1. Na2Ni(SeO4)2 (P-1): r2SCAN+U magnetisation 0.13 T
2. C$_{4}$H$_{10}$SeSn (P2$_{1}$/c, #14): r2SCAN+rVV10 energy above hull 240 meV/atom, cohesive energy 3.79 eV/atom, density 2.51 g/cm³, formation energy with spin-orbit coupling -0.021 eV/atom